{"compound": "BaLiBi", "space_group": "No. 194", "method": "WC", "hole mass (harmonic mean over directions) [m_e]": 0.114, "shear modulus (Hill average) [GPa]": 23.71, "Young's modulus (Hill average) [GPa]": 56.49, "elastic constant C11 [GPa]": 68.17, "elastic constant C12 [GPa]": 11.87}